DFT results

When HCl on fluorinated β-phase Ga2O3(010) with terminal and bridging F densities of 2.9 and 8.7 nm⁻² (coverage 0.73 per nm², intact) is calculated with r²SCAN+rVV10 (remark: partly dissociated, with a bond stretched by over 18%; the surface is metastable, as it has a lower form), the shortest bond from adsorbate Cl to surface Ga is 2.32 Å, the shortest bond from adsorbate H to surface F is 1.16 Å, the shortest hydrogen bond (Cl-H···F, from the adsorbate's H to the acceptor) is 1.16 Å and the largest change in Cl-H bond length on adsorption is 0.245 Å.